rock-salt phase of Al0.67Sc0.33N containing 4.17 at.% Si (cation basis) and 4.17 at.% C (anion basis), stress-free, Al30Sc16Si2C2N46 SQS supercell, one configuration by r2SCAN+rVV10 => ECN of Al 5.8, d_mean(Al), bond length 2.069 Å, ECN of Sc 5.9, d_mean(Sc), bond length 2.165 Å, ECN of Si 5.4, d_mean(Si), bond length 1.976 Å
zincblende zinc selenide (F-43m, cubic), interstitial H atom, charge state +1, free-carrier scattering neglected, defect concentration 1 × 10²⁰ cm⁻³ by HSE06 (partly with r2SCAN force constants) + T-matrix and Boltzmann transport (remark: the same calculation in r2SCAN missed its lab check on dopants that give free carriers; the defect's scattering is probably a little low; rough, as an atom is too loosely held to be harmonic) => phononic thermal conductivity k_ph at 200 K 13.3 W m-1 K-1, phononic thermal conductivity k_ph at 400 K 7.83 W m-1 K-1, phononic thermal conductivity k_ph at 600 K 5.42 W m-1 K-1
W substituted for Si at the (113) twin boundary in TiSi2 (C54 structure), solute loading 1.4 atoms nm⁻², a the shortest axis, c the longest by PBEsol (remark: not checked against measurements) => most-stable-site segregation energy, bulk TiSi2 same-site reference, negative when bound -1.77 eV
wurtzite aluminum nitride, Ni substitutional on Al, charge +1, spin 1, about C3v symmetry, nucleus: N with 4 Al at 1.88 to 1.90 Å, 4.78 Å from the atom with the most spin, mean of 6 alike by HSE06 (remark: may be spin-contaminated) => nitrogen-14 hyperfine interaction tensor eigenvalue closest to zero 0.31 MHz, nitrogen-14 hyperfine interaction tensor eigenvalue with the middle absolute value 0.32 MHz, A(¹⁴N) principal value (largest in magnitude) 1.39 MHz, core contribution to A_iso(¹⁴N) -0.29 MHz
Ti2N (P42/mnm), anti-rutile-type structure, in tension along [001], other stresses relaxed by PBEsol (remark: not checked against measurements) => engineering strain at the peak of the tensile stress–strain curve 30 %
clean rutile TiO2 (110) surface, ordered monolayer of the phosphonic acid C10H6F17O3P (R-PO(OH)2 → RPO3H* + H*, R = 1H,1H,2H,2H-perfluorodecyl, H* on a surface anion), surface density 3.49 molecules per nm², 2 in each cell by r2SCAN+rVV10 on rev-vdW-DF2 geometries (remark: not checked against measurements; sensitive to the slab's thickness) => ΔE_rxn per molecule (vs uncoated surface + gas, negative if favourable) -3.13 eV
indium zinc oxide (amorphous, 1 In per 3 Zn), O atom (bonded to 2 In and 2 Zn; 3.26 Å from the defect) at an O vacancy (charge 0; the missing O was bonded to 2 In and 2 Zn; nearest metals In at 1.5 Å, In at 2.0 Å, Zn at 2.5 Å, Zn at 2.9 Å and Zn at 3.0 Å) by HSE06 on r2SCAN geometries (remark: such values missed their lab check; a learned potential made the glass; includes a lasting rearrangement of the glass) => ¹⁷O C_Q 2.16 MHz
In2O3 in the amorphous phase, In atom (bonded to 6 O; 3.51 Å from the defect) at an O vacancy holding one H (charge +1; as H on metal; the missing O was bonded to 4 In; nearest metals In at 2.3 Å, In at 2.4 Å, In at 2.5 Å, In at 2.6 Å and In at 3.5 Å) by r2SCAN (remark: such values missed their lab check, which had only other elements; a learned potential made the glass) => nuclear quadrupole interaction constant C_Q(¹¹⁵In) -167 MHz, quadrupolar asymmetry parameter η_Q 0.20
gallium zinc oxide (amorphous, 1 Ga per 2 Zn), O atom (bonded to 1 Ga and 3 Zn; to 2 Ga and 2 Zn without the defect; 1.87 Å from the defect) at an O vacancy (charge +2; the missing O was bonded to 4 Zn; nearest metals Zn at 1.9 Å, Zn at 2.1 Å, Zn at 2.4 Å, Zn at 3.0 Å and Zn at 3.3 Å) by r2SCAN (remark: such values missed their lab check; a learned potential made the glass; the sign means little, as η is near 1) => ¹⁷O C_Q -2.70 MHz, quadrupolar asymmetry parameter η_Q 0.90
tetragonal SrTiO3 (I4/mcm), Ni on Ti's site, charge -1, spin 1/2, about C1 symmetry, nucleus: Ti with 6 O at 1.84 to 2.04 Å, 3.88 Å from the atom with the most spin, mean of 2 alike by DD-PBE0 on HSE06 geometries (remark: hardly checked against measurements for such a metal; some of the distortion may be the host's own) => isotropic part of the ⁴⁷Ti hyperfine tensor -7.45 MHz, dipolar hyperfine constant T for ⁴⁷Ti (A∥ = a_iso + 2T) -1.05 MHz
TaCl5 on Si-terminated TaSi2(10-12) with 17.7 Ta atoms per nm² preadsorbed, simulation cell of 1.53 nm² in the surface plane by r2SCAN+rVV10//rev-vdW-DF2 (remark: the same calculation in rev-vdW-DF2 missed its lab check on clean surfaces; the surface itself rearranges; an adsorbed state may be short-lived; it may split as it lands; the layer has a lower arrangement that the search missed) => adsorption energy E_ads (negative = bound) -6.87 eV, change in E_ads with respect to the pristine surface (positive = less strongly bound) -5.01 eV
reaction Al(EtCp)(CH3)* → Al(CH3)* + (EtCp)* on Al-terminated NiAl(100) by optB88-vdW//rev-vdW-DF2 (remark: the same calculation in rev-vdW-DF2 missed its lab check; an adsorbate's ring lies on the surface, and has nearly left its metal) => forward activation barrier from the adsorbed reactant 0.42 eV
amorphous In-Ga-Zn oxide (In:Ga:Zn = 2:1:1), In atom (neighbours O at 2.07, 2.14, 2.16 and 2.20 Å; H at 1.80 Å; nearest metal Ga at 3.03 Å; 1.8 Å from the defect) at an O vacancy holding two H (charge 0; as two H on metals; the missing O was bonded to 3 In; nearest metals In at 1.9 Å, In at 2.1 Å, In at 2.3 Å, In at 3.1 Å and Ga at 3.4 Å) by HSE06 on r2SCAN geometries (remark: such values missed their lab check, which had only other elements; a learned potential made the glass) => nuclear quadrupole interaction constant C_Q(¹¹⁵In) -257 MHz, quadrupolar asymmetry parameter η_Q 0.66
gaseous Ga(NH2)(NHtBu)2, name: amidobis(tert-butylamido)gallium by ωB97M-V without VV10//ωB97X-D3(BJ) => permanent electric dipole moment 0.74 D
fluorinated monoclinic HfO2(-111), with 18.3 F per nm², one impact of a neutral 50 eV Ne atom, incident along the normal, on a line that passes 1.14 Å from F 1.0 Å above the top and 1.30 Å from Hf 0.5 Å below the top, slab at 0 K by r2SCAN (remark: not checked against measurements; one trajectory, not a mean) => energy of the relaxed slab containing the Ne, plus the ejecta at rest, minus that of the untouched slab and the free projectile 1.40 eV
clean α-Al2O3(0001), C atom (bonded to 3 H and O; one of 4 alike) of intact adsorbed Ti(OMe)4, at a coverage of 0.73/nm² by HSE06 ΔSCF on r2SCAN+rVV10 geometries (remark: its lab check passed, but had no case like this) => C 1s binding energy (referenced to the vacuum level of the adsorbate-free surface, calibrated to one measured line) 291.77 eV
4H-silicon carbide, As–Ti defect pair (As_{Si}–Ti_{Si}), ground-state configuration in each charge state by HSE06 (remark: the pair may not be bound; not checked against measurements) => donor level (+/0) above E_v 2.48 eV, shift per unit pressure of the (+1/0) defect level measured from the valence band edge, E_T − E_V 12 meV/GPa, pressure derivative of the (+1/0) level depth below the conduction-band minimum -10 meV/GPa
breaking of the Si-O bond in a cluster model of SiO2, Si(OH)2F-OSiH3, on reaction with F⁻ in the aqueous phase, microsolvated by 2 extra waters, 1 mol/L etchant, associative route by ωB97M-V/SMD//B3LYP-D4 (remark: this method missed its lab check) => Gibbs energy change ΔG for forming the prereaction complex from the separated reactants at 25 °C -3.9 kJ mol⁻¹, G(TS1) − G(separated reactants) for Si–F formation at 25 °C 2.8 kJ mol⁻¹, relative Gibbs energy of the intermediate adduct (25 °C, separated reactants taken as zero) -15.5 kJ mol⁻¹, G(TS2) − G(separated reactants) for the Si–O bond-breaking step at 25 °C 39.4 kJ mol⁻¹, relative Gibbs energy of the post-reaction complex (25 °C, separated reactants as zero) -4.0 kJ mol⁻¹
gas-phase reaction Cr(PF3)4 → Cr(PF3)3 + PF3 by a collision-limit estimate on ωB97M(2)//PBE0-D3(BJ) (remark: not checked against measurements; far from the other functionals; a ground state's spin is unsure) => upper-bound log10 k(p→∞) at 300 °C, with k in s⁻¹ -0.2
a shorted capacitor of polar (Pca21) Hf0.5Zr0.5O2 (001) between W(110) electrodes, 8 cation planes thick, ordered alloy, bcc W strained to fit the film, single domain, polarization counted from cubic fluorite, with Ga in place of all the outermost cations and 1/2 O removed for each outermost cation at its top interface, polarized toward the top interface by HSE06 band edges on the r2SCAN+rVV10 line-up (remark: this method missed its lab check; an interface reacted) => Schottky barrier for electrons Φ_Bn (P away from the contact) 1.97 eV, Φ_n (P pointing toward the interface) 2.29 eV, p-type SBH (polarization away from the interface) 3.79 eV, hole barrier height for polarization directed toward the interface 3.46 eV
the reactant complex of the gas-phase protolysis Ti(CH3O)I3 + CH3OH → Ti(CH3O)2I2 + HI, singlet by ωB97X-D3(BJ) => H-I internuclear distance for the bond formed in going from reactants to products 2.72 Å, Mayer bond order of the H–I bond formed in the reaction 0.04
β-Ga2O3 (C2/m), W on Ga's site, charge 0, spin 3/2, on the Ga site with 6 O at a mean 2.00 Å, about Cs symmetry, nucleus: Ga with 4 O at 1.83 to 1.86 Å, 3.36 Å from the atom with the most spin, mean of 2 alike by DD-PBE0 on HSE06 geometries => e²qQ/h for ⁶⁹Ga 14.6 MHz, local spin population from Voronoi analysis 0.006 electrons
aqueous acid attack by H3O⁺ on cluster-modeled InP (In(OH)2(H2O)-PH2) with hydrolytic In-P bond rupture, no further explicit waters, etchant at 1 mol/L, hydrolysis by DLPNO-CCSD(T)/CBS//B3LYP-D4 plus ωB97M-V/SMD solvation (remark: this method missed its lab check; includes the metal's uptake of water; the metal may hold too few waters; with so few waters the separated reactants lie too high, so the etchant seems too reactive) => Gibbs energy change ΔG for forming the prereaction complex from the separated reactants at 25 °C -91.7 kJ mol⁻¹, ΔG‡(TS1) vs. separated reactants, 2 H transfers, 25 °C 25.8 kJ mol⁻¹, G_INT − ΣG(isolated reactants) at 25 °C for the intact-bond intermediate with nothing new on the metal apart from water -54.1 kJ mol⁻¹, relative Gibbs energy of the post-reaction complex (25 °C, separated reactants as zero) -25.6 kJ mol⁻¹
Ta4N3 (I4/mmm, tetragonal), neutral N vacancy defect, energetically preferred site on the N sublattice, atom removed to a reservoir of elemental nitrogen by r2SCAN (remark: not checked against measurements) => ΔE_f 1.89 eV